DFT results

At the AM05 level, Pb substituting for Li (site 1 of 3) in Li2PtO3 [C2/m] (1 in 12) (remark: doubtful: it includes the strain energy of another functional's geometry) shows a substitutional energy of 4.17 eV.
At the OFR2 level, a thin film exposing the (11-20) face of SrAu2Ga2Sn (thickness ~9 Å, Cd replacing the outermost Au atoms) shows a work function of 3.68 eV.
According to DFT (PBEsol), TiRu2Ni3Al4 [P4mm] has an average DOS within approximately ±0.2 eV of the Fermi level of 0.556 states/eV per atom, a G_H of 95.00 GPa, a Young's modulus (Voigt–Reuss–Hill average) of 244.2 GPa, a C11 of 290.7 GPa, a C12 of 135.7 GPa and a C13 of 142.8 GPa.
At the hybrid DFT (HSE06) level, the As_Mg defect in MgSiO3 post-perovskite [Cmcm] (substituted fraction x = 1/6) shows a substitutional energy of 8.01 eV.